First-principles data

compound	symmetry	case	functional	remark	result
Al2 As2 Ga1 Sb1	I-4m2	uniaxial strain ∥ [100]: +2.25%, transverse dimensions constant	r2SCAN meta-GGA	-	average nearest-neighbor distance 2.522 Å; shortest center-to-vertex distance in the Al coordination polyhedron 2.492 Å; largest Al–ligand distance in the first coordination shell 2.650 Å
Mn1 Mo2 Pt4 V1	Cmmm	at the lattice parameters of Ta2MnVPt4	r2SCAN meta-GGA	doubtful	average nearest-neighbor distance 2.751 Å; mean bond length between the Mo site and its 12 nearest neighbours 2.780 Å
Ga1 Ru1 Y1	P-62m	at the lattice parameters of ScRuGa	r2SCAN meta-GGA	-	average nearest-neighbor distance 2.613 Å; mean bond length between the Y site and its 13 nearest neighbours 2.940 Å
S1 Se4 Sn5	C2/m	at the lattice parameters of Pb5SSe4	r2SCAN meta-GGA	-	average nearest-neighbor distance 3.032 Å; mean bond length between the Sn site and its 6 nearest neighbours 3.069 Å
Ge1 Li1 Ru1 Ta1	F-43m	at the lattice parameters of LiTaRuSn	r2SCAN meta-GGA	-	average nearest-neighbor distance 2.727 Å; mean bond length between the Ge site and its 8 nearest neighbours 2.727 Å
Au2 Ga1 Ni1	P4/mmm	at the lattice parameters of Ir2NiGa	DFT (PBEsol)	-	average nearest-neighbor distance 2.561 Å; mean bond length between the Au site and its 8 nearest neighbours 2.561 Å
Al3 Bi3 In4 P4	R3m	at the lattice parameters of In4Al3P4Sb3	r2SCAN meta-GGA	-	average nearest-neighbor distance 2.515 Å; mean bond length between the Bi site and its 4 nearest neighbours 2.720 Å
Heusler NbRu2Ga	Fm-3m	at the lattice parameters of NbRu2Al	DFT (PBEsol)	-	average nearest-neighbor distance 2.652 Å; mean bond length between the Ga site and its 8 nearest neighbours 2.652 Å